According to DFT (PBE), forsterite (magnesium orthosilicate) (Pnma) (under 7.5 GPa pressure) has an average electron effective mass of 0.42 mₑ.